Simulation summary

formula, space group, case, method, remark, result
Zn2SnSe4 (zinc tin selenide), I-4, 3 GPa, DFT-r2SCAN, -, cell parameter a 5.513 angstrom; unit-cell edge length c 11.07 angstrom; density ρ 5.580 g/cc; mean NN distance 2.449 angstrom; shortest bond length from Sn to its first coordination sphere 2.530 angstrom; longest Sn bond length in the first coordination shell 2.530 angstrom
BaCdSe2O6, R-3, -, SevenNet-0+D3(BJ) (machine-learned potential), without LO-TO splitting, ω_max(Γ) 770 1/cm